gas-phase dissociation BH3(OMe2)⁺ → BH3⁺ + Me2O by ωB97M-V//ωB97X-D3(BJ) (remark: not checked against measurements) => dissociation energy at 0 K 3.74 eV
the gas-phase dissociation SnCl2I2⁺ → SnCl2I⁺ + I by ωB97M-V//ωB97X-D3(BJ) (remark: not checked against measurements) => dissociation energy at 0 K 0.91 eV
gas-phase dissociation MoO2(acac)⁻ → MoO2⁻ + acac, acac: acetylacetonato by ωB97M-V//ωB97X-D3(BJ) (remark: not checked against measurements; a ground state's spin is unsure) => dissociation energy at 0 K 4.44 eV
Br⁻ formation from gas-phase InBr2⁻ by neutral loss of InBr by ωB97M-V//ωB97X-D3(BJ) (remark: not checked against measurements) => dissociation energy at 0 K 1.46 eV
I⁻ formation from gas-phase SiF2I2⁻ by neutral loss of SiF2I by ωB97M-V//ωB97X-D3(BJ) (remark: not checked against measurements) => dissociation energy at 0 K 1.59 eV
gas-phase dissociation SbEt2⁺ → SbEt + C2H5⁺ by ωB97M-V//ωB97X-D3(BJ) (remark: not checked against measurements) => dissociation energy at 0 K 2.89 eV
gas-phase dissociation Zr(NMe2)(OH)2⁺ → Zr(NMe2)(OH) + OH⁺ by ωB97M-V//ωB97X-D3(BJ) (remark: not checked against measurements; a ground state's spin is unsure; spin-contaminated) => dissociation energy at 0 K 12.82 eV
the gas-phase dissociation VO(OiPr)⁺ → VO⁺ + OiPr by ωB97M-V//ωB97X-D3(BJ) (remark: not checked against measurements; unsure, as CCSD(T) disagrees) => dissociation energy at 0 K 3.66 eV